Computed values

With r2SCAN+rVV10, we obtain for the reaction Si-CH3 + HBr → Si-Br + CH4 of one molecule with one Si-CH3 bond in hydrogenated amorphous silicon carbonitride (SiCN:H) with 39% H (modelled as Si36N22C28H54) (at one 1.87 Å bond picked for a low product, with the attacked Si bonded to 2 N and 2 C, and the leaving C to 3 H and 1 Si at angles of 110°, 111° and 113° to the bond, with the molecule beside it, before it reacts) (remark: the glass is a bond-switching model) an attacked-Si Bader charge of 2.93 e, a q$_{Bader}$(leaving C) of -0.71 e, an atoms-in-molecules (AIM) net charge of the molecule's bromine of -0.17 e and a Bader charge of the transferred hydrogen of 0.16 e.
Calculations on the reaction HfCp(NMe2)3 → Hf(C5H5)(NMe2)2* + NMe2* (HfCp(NMe2)3 = (cyclopentadienyl)tris(dimethylamido)hafnium) at a full inhibitor layer of butylphosphonic acid (bound by BuPO3H2 → PC4H10O3* + ½ H2; 5.7 per nm²) on clean Ru(0001) (supercell area of 1.57 nm²) with optB88-vdW//r2SCAN+rVV10 (remark: not checked against measurements; a surface atom is drawn up, over an unknown barrier; the reference layer relaxed to a lower form; the top may be a constrained point on the way into the layer) yield an E$_{TS}$ relative to the separated reactants of 5.62 eV and a ΔE$_{TS}$ = E$_{TS}$(with inhibitor) − E$_{TS}$(without inhibitor), best site on each surface of 7.33 eV.
Calculations on SiH2Cl2 adsorbed on bare Si(100), with buckled dimers (p(2×2)) (coverage 0.85 per nm², intact) with ωB97M-V//r2SCAN+rVV10 (remark: the same calculation in r2SCAN+rVV10 missed its lab check; at best metastable, as a reacted form is lower in r2SCAN+rVV10) yield an adsorption energy (negative if bound) of -0.61 eV.
Calculations on the reaction CH3* + H* → CH4(g) (recombinative desorption) at the two atoms of the upper terrace's last dimer (Ge-CH3 and Ge-H) on otherwise H-covered Si(001)-2×1 with rebonded SB steps (4.73 nm² cell) with HSE06-D3(BJ)//r2SCAN+rVV10 with a CCSD(T) cluster correction (remark: not checked against measurements) yield a ΔE$_{rxn}$ (separated products) of 1.11 eV, a reaction energy, final state = products on the surface before desorption of 0.95 eV and a desorption energy of the gas-phase product of 0.17 eV.
With RPBE//rev-vdW-DF2, we obtain for SiH3CH3 adsorbed on Ru/Si-terminated CsCl-type RuSi(110) (remark: the same calculation in rev-vdW-DF2 missed its lab check on binding energies) a free energy of adsorption with harmonic vibrational contributions at 200 °C and 10 Pa of 0.31 eV, a free energy of adsorption with harmonic vibrational contributions at 300 °C and 10 Pa of 0.55 eV and a free energy of adsorption with harmonic vibrational contributions at 400 °C and 10 Pa of 0.80 eV.
Calculations on an antiparallel bilayer of SnSe2 with its upper layer shifted 1/6 of the cell's long diagonal from AbC CbA stacking (under a vertical pressure of 1 GPa, sites lettered from the bottom, anions in capitals, AbC AcB is at 1/3) with r2SCAN+rVV10 (remark: not checked against measurements) yield an energy (enthalpy) change on going from AbC AcB to this stacking of 92.78 meV per unit cell, an interlayer distance between facing atomic planes of 3.369 Å and an electrostatic potential jump from the vacuum below to the vacuum above of 9.9 mV.
With DFT-LDA, we obtain for TiO$_{2}$:Sc,Cl (rutile, 1 Sc_Ti + 1 Cl_O in 8 f.u.) (most stable arrangement identified, unstressed, Cm (No. 8), ideal rutile frame with a ≤ b, mechanically clamped monodomain at 0 K) (remark: the same calculation in r2SCAN+rVV10 missed its lab check; seems to include a switch that may be irreversible; the cell is polar, so this may be a frozen ferroelectric's response; undoped rutile TiO2 comes out much too soft) a differential permittivity along a averaged over fields from −1 to +1 MV/cm of 113, a dielectric polarisation induced along a by a 1 MV cm⁻¹ field in the lower-permittivity sense of 6.49 μC/cm2, an energy storage density (ESD) at 1 MV/cm in the stiffer of the ±a directions of 3.00 J/cm³, an induced dipole moment per unit volume along a at 1 MV/cm (softer bias polarity) of 13.37 μC/cm2 and an energy-storage density W at E = 1 MV/cm (E ∥ a, softer sense) of 3.09 J/cm³.
Calculations on dissolved Al in MoSi$_{2}$ (space group I4/mmm, No. 139) (chemical potentials bounded by the elemental phases or spontaneous vacancy formation, competing compounds not considered) with RPBE on r2SCAN geometries (remark: not checked against measurements; may not be converged with the cell's size; this route is in doubt) yield an equilibrium interstitial diffusion activation energy Q in the Mo-rich limit, measured from its lowest-energy site of 6.40 eV and an equilibrium interstitial diffusion activation energy Q in the Si-rich limit, measured from its lowest-energy site of 5.71 eV.